With DFT (r2SCAN), we obtain for LaMgNiAgIn2 (Cmcm) a spin polarization P of the electric current (P < 0 for minority spin) of 0.0 %, a smallest principal value of the plasma frequency tensor of 2.85 eV, a plasma frequency maximized over polarization directions of 4.23 eV, a product of bulk resistivity and electron mean free path of 17.0 10⁻¹⁶ Ω m², a product of bulk resistivity and mean free path along the most favourable axis of 12.6 10⁻¹⁶ Ω m² and a resistivity–mean free path product along the least favorable axis of 23.8 10⁻¹⁶ Ω m².

Calculations on NaAl6Ge (Cmcm) with r2SCAN+rVV10 yield a spin polarization P of the electric current (P < 0 for minority spin) of 0.0 %, an rms Fermi velocity of 9.54 10⁵ m/s, a smallest principal value of the plasma frequency tensor of 1.13 eV, a product of bulk resistivity and electron mean free path of 14.1 10⁻¹⁶ Ω m², a product of bulk resistivity and mean free path along the most favourable axis of 9.5 10⁻¹⁶ Ω m² and a resistivity–mean free path product along the least favorable axis of 236.8 10⁻¹⁶ Ω m².

With DFT (r2SCAN), we obtain for MgHgCd (P4mm) a spin polarization P of the electric current (P < 0 for minority spin) of 0.0 %.

With r2SCAN+rVV10, we obtain for BaPr₄Pt₅ (Cmcm) a spin polarization P of the electric current (P < 0 for minority spin) of 0.0 %, an rms Fermi velocity of 5.15 10⁵ m/s, a smallest principal value of the plasma frequency tensor of 1.91 eV, a product of bulk resistivity and electron mean free path of 16.8 10⁻¹⁶ Ω m², a product of bulk resistivity and mean free path along the most favourable axis of 11.4 10⁻¹⁶ Ω m² and a resistivity–mean free path product along the least favorable axis of 62.0 10⁻¹⁶ Ω m².

Calculations on Ca₂Ga₂As (P3̄m1) with DFT (r2SCAN) yield a spin polarization P of the electric current (P < 0 for minority spin) of 0.0 %, a smallest principal value of the plasma frequency tensor of 1.86 eV, a plasma frequency maximized over polarization directions of 1.92 eV, a product of bulk resistivity and electron mean free path of 50.1 10⁻¹⁶ Ω m², a product of bulk resistivity and mean free path along the most favourable axis of 45.3 10⁻¹⁶ Ω m² and a resistivity–mean free path product along the least favorable axis of 63.8 10⁻¹⁶ Ω m².

Calculations on Mn₂AgAu (I4/mmm) with DFT (r2SCAN) yield a spin polarization P of the electric current (P < 0 for minority spin) of 0.0 %, a smallest principal value of the plasma frequency tensor of 5.22 eV, a plasma frequency maximized over polarization directions of 5.24 eV, a product of bulk resistivity and electron mean free path of 13.1 10⁻¹⁶ Ω m², a product of bulk resistivity and mean free path along the most favourable axis of 12.7 10⁻¹⁶ Ω m² and a resistivity–mean free path product along the least favorable axis of 13.3 10⁻¹⁶ Ω m².

Calculations on PbSiP (P3̄m1) with DFT (r2SCAN) yield a spin polarization P of the electric current (P < 0 for minority spin) of 0.0 %, a smallest principal value of the plasma frequency tensor of 0.66 eV, a plasma frequency maximized over polarization directions of 5.04 eV, a product of bulk resistivity and electron mean free path of 26.4 10⁻¹⁶ Ω m², a product of bulk resistivity and mean free path along the most favourable axis of 18.0 10⁻¹⁶ Ω m² and a resistivity–mean free path product along the least favorable axis of 437.9 10⁻¹⁶ Ω m².

With r2SCAN+rVV10, we obtain for PdPt₂CdIn₂ (Cmmm) a spin polarization P of the electric current (P < 0 for minority spin) of 0.0 %, an rms Fermi velocity of 8.73 10⁵ m/s, a smallest principal value of the plasma frequency tensor of 3.84 eV, a product of bulk resistivity and electron mean free path of 14.4 10⁻¹⁶ Ω m², a product of bulk resistivity and mean free path along the most favourable axis of 7.6 10⁻¹⁶ Ω m² and a resistivity–mean free path product along the least favorable axis of 28.5 10⁻¹⁶ Ω m².

Calculations on K₂Lu₃Zn₆Ge₄ (P3̄m1) with DFT (r2SCAN) yield a spin polarization P of the electric current (P < 0 for minority spin) of 0.0 %, a smallest principal value of the plasma frequency tensor of 0.20 eV, a plasma frequency maximized over polarization directions of 3.65 eV, a product of bulk resistivity and electron mean free path of 30.4 10⁻¹⁶ Ω m², a product of bulk resistivity and mean free path along the most favourable axis of 20.4 10⁻¹⁶ Ω m² and an rms Fermi velocity of 4.76 10⁵ m/s.

Calculations on Zr₂NiN (Cmcm) with DFT (r2SCAN) yield a spin polarization P of the electric current (P < 0 for minority spin) of 0.0 %, a smallest principal value of the plasma frequency tensor of 3.23 eV, a plasma frequency maximized over polarization directions of 4.35 eV, a product of bulk resistivity and electron mean free path of 12.9 10⁻¹⁶ Ω m², a product of bulk resistivity and mean free path along the most favourable axis of 11.2 10⁻¹⁶ Ω m² and a resistivity–mean free path product along the least favorable axis of 16.5 10⁻¹⁶ Ω m².

Calculations on PdTeSe (P3m1) with r2SCAN+rVV10 yield a spin polarization P of the electric current (P < 0 for minority spin) of 0.0 %, an rms Fermi velocity of 6.97 10⁵ m/s, a smallest principal value of the plasma frequency tensor of 4.57 eV, a product of bulk resistivity and electron mean free path of 14.7 10⁻¹⁶ Ω m², a product of bulk resistivity and mean free path along the most favourable axis of 13.8 10⁻¹⁶ Ω m² and a resistivity–mean free path product along the least favorable axis of 16.9 10⁻¹⁶ Ω m².

With DFT (r2SCAN), we obtain for Ca₄Ga₃Si₅ (P6̄m2) a spin polarization P of the electric current (P < 0 for minority spin) of 0.0 %.

Calculations on SrNiP (P6₃/mmc) with DFT (r2SCAN) yield a spin polarization P of the electric current (P < 0 for minority spin) of 0.0 %, a smallest principal value of the plasma frequency tensor of 0.85 eV, a plasma frequency maximized over polarization directions of 5.31 eV, a product of bulk resistivity and electron mean free path of 14.2 10⁻¹⁶ Ω m², a product of bulk resistivity and mean free path along the most favourable axis of 9.7 10⁻¹⁶ Ω m² and a resistivity–mean free path product along the least favorable axis of 199.9 10⁻¹⁶ Ω m².

With r2SCAN+rVV10, we obtain for YZn₁₂ (I4/mmm) a spin polarization P of the electric current (P < 0 for minority spin) of 0.0 %, an rms Fermi velocity of 10.81 10⁵ m/s, a smallest principal value of the plasma frequency tensor of 5.14 eV, a product of bulk resistivity and electron mean free path of 15.9 10⁻¹⁶ Ω m², a product of bulk resistivity and mean free path along the most favourable axis of 11.0 10⁻¹⁶ Ω m² and a resistivity–mean free path product along the least favorable axis of 20.4 10⁻¹⁶ Ω m².

With DFT (r2SCAN), we obtain for Mn2AgHg (Fm-3m) a spin polarization P of the electric current (P < 0 for minority spin) of 0.0 %, a smallest principal value of the plasma frequency tensor of 5.70 eV, a plasma frequency maximized over polarization directions of 5.70 eV, a product of bulk resistivity and electron mean free path of 10.3 10⁻¹⁶ Ω m², a product of bulk resistivity and mean free path along the most favourable axis of 10.3 10⁻¹⁶ Ω m² and a resistivity–mean free path product along the least favorable axis of 10.3 10⁻¹⁶ Ω m².

With r2SCAN+rVV10, we obtain for LiZnSi (P-6m2) a spin polarization P of the electric current (P < 0 for minority spin) of 0.0 %, an rms Fermi velocity of 8.35 10⁵ m/s, a smallest principal value of the plasma frequency tensor of 2.78 eV, a product of bulk resistivity and electron mean free path of 24.5 10⁻¹⁶ Ω m², a product of bulk resistivity and mean free path along the most favourable axis of 19.7 10⁻¹⁶ Ω m² and a resistivity–mean free path product along the least favorable axis of 47.6 10⁻¹⁶ Ω m².

With r2SCAN+rVV10, we obtain for Pd₂Ga (Pnma) a spin polarization P of the electric current (P < 0 for minority spin) of 0.0 %, an rms Fermi velocity of 5.56 10⁵ m/s, a smallest principal value of the plasma frequency tensor of 3.47 eV, a product of bulk resistivity and electron mean free path of 13.2 10⁻¹⁶ Ω m², a product of bulk resistivity and mean free path along the most favourable axis of 10.8 10⁻¹⁶ Ω m² and a resistivity–mean free path product along the least favorable axis of 22.5 10⁻¹⁶ Ω m².

Calculations on PdP₃ (palladium triphosphide) (Im3̄) with DFT (r2SCAN) yield a spin polarization P of the electric current (P < 0 for minority spin) of 0.0 %, a smallest principal value of the plasma frequency tensor of 2.47 eV, a plasma frequency maximized over polarization directions of 2.47 eV, a product of bulk resistivity and electron mean free path of 25.3 10⁻¹⁶ Ω m², a product of bulk resistivity and mean free path along the most favourable axis of 25.3 10⁻¹⁶ Ω m² and a resistivity–mean free path product along the least favorable axis of 25.3 10⁻¹⁶ Ω m².

Calculations on Li₂SnSb (Fm3̄m) with DFT (r2SCAN) yield a spin polarization P of the electric current (P < 0 for minority spin) of 0.0 %, a smallest principal value of the plasma frequency tensor of 9.31 eV, a plasma frequency maximized over polarization directions of 9.31 eV, a product of bulk resistivity and electron mean free path of 8.1 10⁻¹⁶ Ω m², a product of bulk resistivity and mean free path along the most favourable axis of 8.1 10⁻¹⁶ Ω m² and a resistivity–mean free path product along the least favorable axis of 8.1 10⁻¹⁶ Ω m².

Calculations on NaAl5Ge (P4/nmm) with DFT-PBEsol yield a spin polarization P of the electric current (P < 0 for minority spin) of 0.0 % and a largest minus smallest principal plasma frequency of 6.67 eV.

With r2SCAN+rVV10, we obtain for LaMo₆Se₈ (R3̄) a spin polarization P of the electric current (P < 0 for minority spin) of 0.0 %, an rms Fermi velocity of 1.21 10⁵ m/s, a smallest principal value of the plasma frequency tensor of 0.88 eV, a product of bulk resistivity and electron mean free path of 51.9 10⁻¹⁶ Ω m², a product of bulk resistivity and mean free path along the most favourable axis of 30.2 10⁻¹⁶ Ω m² and a resistivity–mean free path product along the least favorable axis of 80.9 10⁻¹⁶ Ω m².

Calculations on PdNb2Se6 (C2/m) with r2SCAN+rVV10 yield a spin polarization P of the electric current (P < 0 for minority spin) of 0.0 %, an rms Fermi velocity of 4.05 10⁵ m/s, a smallest principal value of the plasma frequency tensor of 0.44 eV, a product of bulk resistivity and electron mean free path of 64.2 10⁻¹⁶ Ω m², a product of bulk resistivity and mean free path along the most favourable axis of 26.8 10⁻¹⁶ Ω m² and a resistivity–mean free path product along the least favorable axis of 803.9 10⁻¹⁶ Ω m².

Calculations on YCu₂Ge₂ (I4/mmm) with r2SCAN+rVV10 yield a spin polarization P of the electric current (P < 0 for minority spin) of 0.0 %.

Calculations on YRu₃Si₂ (P6/mmm) with DFT (r2SCAN) yield a spin polarization P of the electric current (P < 0 for minority spin) of 14 %, a smallest principal value of the plasma frequency tensor of 2.94 eV, a plasma frequency maximized over polarization directions of 8.02 eV, a product of bulk resistivity and electron mean free path of 11.2 10⁻¹⁶ Ω m², a product of bulk resistivity and mean free path along the most favourable axis of 5.4 10⁻¹⁶ Ω m² and a resistivity–mean free path product along the least favorable axis of 24.2 10⁻¹⁶ Ω m².